| Formula | Symmetry | System | measured | Method | Remark | Result |
|---|---|---|---|---|---|---|
| monoclinic Ta2MnS6 | #12 | - | - | rVV10 | without LO-TO splitting | ω_max(Γ) 414 cm^-1 |
| tetragonal SrHfO3 | I4/mcm | Cd substituting for Hf, 1 in 6 | undoped SrHfO3 (cubic perovskite, Pm-3m): band gap = 6.1 eV | r²SCAN | - | calculated largest energy gap near the Fermi level 4.221 eV; calculated energy gap between occupied and unoccupied states 0.000 eV |
| orthorhombic AlAg4Au | #65 | - | - | PET-OMat-S (machine-learned potential) | - | formation energy per atom -0.1 eV per atom |
| gamma-indium monoselenide | - | Ir at the Se position (IrSe) (site 1 of 2), 7.14% Ir doping | - | r2SCAN+D3(BJ) | - | cell parameter a 4.057 Å; unit cell dimension c 23.48 Å; average bond length at the dopant site (3 nearest neighbors) 2.609 Å; volumetric strain based on volume per atom -5.635 % |
| tetragonal AgSrSi | #119 | Zn at the Ag position (ZnAg), 1 out of 10 | - | r²SCAN | - | density of states N(E) averaged over approximately EF ± 0.4 eV 0.504 states/eV per atom |
| monoclinic BiIr2SbSe2 | #4 | - | - | r²SCAN | - | electron effective mass m* 0.27 m0 |
| tetragonal MoK2OF5 | #107 | - | - | DFT-LDA | doubtful | electron effective mass m* 7.67 m0 |
| La2YSb2 | P4/mbm | (100) surface, 12.5 Å film | - | HSE | - | calculated bandgap 0.0 eV |